First-principles data

Formula & Space group & Functional & Result \\
\hline
NaMgPdH6 & F-43m & r²SCAN & density 3.39 g/cm³; energy above competing phases 139 meV/atom; cohesive energy 2.44 eV/atom; states at Fermi level 0.19 per eV per atom \\
beta-NaFeO2-type magnesium tin nitride & - & r²SCAN & hole mass in the heaviest direction 2.96 mₑ; holes' distance to the next band at their edge 0.10 eV; electrons' least distance to the next band, among the states near their edge 2.45 eV; holes' least distance to the next band, among the states near their edge 0.02 eV \\